Calculated properties

Q: What does harmonic transition-state theory on RPBE//rev-vdW-DF2 give for the surface reaction PtCl2(ads) + H(ads) → PtCl(ads) + HCl(ads) on Si-terminated PtSi(011) (lattice parameters b < a < c) (remark: the saddle is only one stage's, and another may be higher; DFT didn't follow the whole path)?
A: The log10 of the forward rate constant in s⁻¹ (200 °C, per site at unit coverages) is -3.3, the log10 of the forward rate constant in s⁻¹ (300 °C, per site at unit coverages) is -0.3, the log10 of the forward rate constant in s⁻¹ (400 °C, per site at unit coverages) is 1.8 and the log10 of the backward rate constant in s⁻¹ (300 °C, per site at unit coverages) is 8.7.

Task: estimate the HSE06 on r²SCAN geometries result for an O atom (bonded to 2 In, 1 Ga and 1 Zn; to 1 In, 1 Ga and 1 Zn without the defect; 2.88 Å from the defect) at interstitial H (charge -1; as H on metal; nearest metals In at 1.7 Å, Ga at 2.7 Å, Zn at 3.0 Å, Zn at 3.3 Å and Ga at 3.5 Å) in low-density amorphous InGaZnO4 (5.24 g/cm³) (remark: such values missed their lab check; a learned potential made the glass; usually not the lowest form at this charge).
Answer: quadrupole coupling C_Q of ¹⁷O 3.42 MHz

Task: estimate the rev-vdW-DF2//r²SCAN+rVV10 result for the reaction Hf(NEtMe)4 → Hf(NEtMe)3* + NEtMe* (Hf(NEtMe)4 = tetrakis(ethylmethylamido)hafnium) at a full inhibitor layer of butylphosphonic acid (bound by BuPO3H2 → PC4H10O3* + ½ H2; 5.7 per nm²) on clean Ru(0001) (in-plane cell area 1.57 nm²) (remark: not checked against measurements; a surface atom is drawn up, over an unknown barrier; the reference layer relaxed to a lower form; the top may be a constrained point on the way into the layer).
Answer: transition-state energy (relative to the separated reactants) 6.61 eV and shift of the transition-state energy by the inhibitor (inhibited less uninhibited surface, each at its best site) 8.92 eV

Task: estimate the r²SCAN on r²SCAN+rVV10 geometries result for one H2 molecule in bond-switching model of amorphous SiO2 at normal density (at the bottleneck of one simulation cell, within a ring of 8 Si and 8 O, centered 2.12 Å from the nearest atom of the unperturbed glass, shortest contact H···O 2.41 Å) (remark: the same calculation in r2SCAN+rVV10 missed its lab check on average over such films; the glass is a bond-switching model).
Answer: barrier to permeation (highest point of the easiest path through the glass, relative to the free gas) 0.40 eV and barrier to diffusion (highest point of the easiest path through the glass, relative to the lowest site) 0.43 eV